Calculated properties

vapor-phase ligand metathesis of ReCl$_5$ with SiH$_2$Cl$_2$ giving ReHCl$_4$ and SiHCl$_3$; ωB97M-V//ωB97X-D3(BJ) (remark: not checked against measurements; strong spin-orbit coupling is left out); activation enthalpy at 298 K (from separated reactants, triplet path) 50.7 kJ/mol
vapor-phase ligand metathesis of SiBr$_4$ with AlI$_3$ giving SiBr$_3$I and AlBrI$_2$; PBE0-D3(BJ)//ωB97X-D3(BJ) (remark: not checked against measurements); activation enthalpy at 298 K (from separated reactants, singlet path) 53.8 kJ/mol